Simulation summary

When a substitutional C impurity at the Se site in sphalerite ZnSe (charge -2) is calculated with DFT-PBEsol, the C–Zn distance to the 4 nearest Zn neighbors is 1.94 Å and the harmonic carbon–zinc stretch constant for the 4 closest zinc atoms is 9.7 eV/Å².